Calculated properties

According to GGA-PBE, a neutral B vacancy in hexagonal TaTiB₄ (P6/mmm, No. 191) (24-atom cell) has a DOS within ~0.4 eV of EF of 0.166 states/eV per atom. At the GGA-PBE level, Pt3In5Al (P3m1) shows a DOS within ~0.4 eV of EF of 0.393 states/eV per atom. According to LDA, maslovite (PtBiTe) has a DOS within ~0.4 eV of EF of 0.458 states/eV per atom. According to GGA-PBE, Ta on the W site in cubic TiWCu₄ (F4̄3m, No. 216) (25% Ta) has a DOS within ~0.4 eV of EF of 1.082 states/eV per atom, a spin polarization around the Fermi energy of -8.59 %, a net spin magnetization integrated over the cell of 7.879 μB and a largest local spin magnetic moment μ_spin of 0.760 μB. According to GGA-PBEsol, hexagonal Fe₆Sn₂GeSi₃ (P6̄m2, No. 187) has a DOS within ~0.4 eV of EF of 0.911 states/eV per atom, a spin polarization around the Fermi energy of -61.79 % and a largest local spin magnetic moment μ_spin of 1.091 μB. According to LDA, monoclinic Pd₄AuAgSn₄ (Pm, No. 6) has a DOS within ~0.4 eV of EF of 0.325 states/eV per atom. At the r²SCAN level, F on the O site in rutile VO₂ (P4₂/mnm, No. 136) (6.25% F) shows a DOS within ~0.4 eV of EF of 0.361 states/eV per atom, a spin polarization around the Fermi energy of 99.49 %, a net spin magnetization integrated over the cell of 9 μB and a largest local spin magnetic moment μ_spin of 1.060 μB. According to GGA-PBEsol, N on the O site (site 1 of 2) in monoclinic SrCa₂Cu₃O₆ (P2/m, No. 10) (1 in 12) has a DOS within ~0.4 eV of EF of 0.330 states/eV per atom.